1. orthorhombic PtNi [Pmmn, #59]: r²SCAN bulk modulus B 232 GPa